Computed values

calcium-doped ZrO2 in the polar Pca2_1 phase, Ca on 3.12% of cation sites with compensating V_O on 1.56% of O sites, Zr31CaO63 SQS supercell, one configuration, matched to the polar phase's (111) plane at +2% biaxial strain, own lowest-energy orientation
functional: LDA
remark: not checked against measurements
energy referenced to the polar Pca21 film: 0.0 meV per formula unit

polar Pca2₁ phase of ZrO2 with 6.25 cat.% Ge, Zr30Ge2O64 SQS supercell, one configuration, matched to the polar phase's (001) plane at -2% biaxial strain, own lowest-energy orientation
functional: r²SCAN
remark: not checked against measurements
energy referenced to the polar Pca21 film: -5.3 meV per formula unit